First-principles data

quartz-type germanium dioxide, aluminum–phosphorus complex (AlGe–PGe), charge 0, atom: Al with 4 O at 1.72 to 1.81 Å, part of the defect; r²SCAN ΔSCF (remark: such values missed their lab check, which had only other elements); Al 2p core-level binding energy shift relative to substitutional Al on the Ge site in charge state -1 1.08 eV; Al 2p BE shift due to initial-state effects, relative to the Al-on-Ge defect at q = -1 1.02 eV; Al 2p XPS shift due to final-state effects (referenced to aluminum substituting for germanium in the -1 charge state) 0.06 eV
hexagonal lanthanum oxide in #164, aluminum–vacancy complex (AlLa–VLa), charge -3, atom: Al with 4 O at 1.78 to 1.83 Å, part of the defect; r²SCAN ΔSCF (remark: such values missed their lab check, which had only other elements); Al 2p core-level binding energy shift relative to substitutional Al on the La site in charge state 0 -0.46 eV; Al 2p BE shift due to initial-state effects, relative to the Al-on-La defect at q = 0 -0.46 eV; Al 2p XPS shift due to final-state effects (referenced to aluminum substituting for lanthanum in the 0 charge state) 0.00 eV